DFT results

the gas-phase reaction Al(CH3CH(CH2)CH3)2(CH3) → Al(CH3CH(CH2)CH3)2 + CH3 was studied in rev-vdW-DF2//PBE0-D3(BJ) (remark: not checked against measurements), where its molar enthalpy of reaction at 298 K equals 329.0 kJ/mol. An O atom (bonded to 2 In and 2 Ga; 2.47 Å from the defect) at an O vacancy holding two H (charge 0; as two H on metals; the missing O was bonded to 2 In and 1 Zn; nearest metals In at 2.0 Å, Zn at 2.3 Å, In at 2.4 Å, Ga at 2.8 Å and Ga at 3.4 Å) in amorphous oxide with a metal composition of In:Ga:Zn = 3:2:1 was studied in r2SCAN (remark: not checked against measurements; a learned potential made the glass; with the core hole its sign may differ), where its initial-state O 1s core-level binding energy shift relative to the O average in the defect-free film equals 0.42 eV and its initial-state O 1s core-level binding energy shift relative to the same atom in the defect-free structure equals 0.07 eV. Within CCSD(T)//ωB97X-D3(BJ), the gas-phase dissociative ionization e⁻ + SiH3Me → SiH2Me + H⁺ + 2 e⁻ (remark: not checked against measurements) is found to have a thermodynamic threshold energy at 0 K of 17.54 eV. Within HSE06, Al on Zr's site next to a vacancy of O in HfZrO4 [Pc] (polar orthorhombic phase, Hf and Zr in alternate (001) planes, charge +2, spin 1/2, on the O site with 2 Hf and 2 Zr at a mean 2.19 Å, about C1 symmetry, nucleus: Hf with 7 O at 2.02 to 2.34 Å, 2.34 Å from the atom with the most spin) is found to have a spin-up minus spin-down electron count in the atom's Voronoi cell of -0.006 electrons and an integrated d spin density inside the atomic PAW sphere of -0.005 electrons.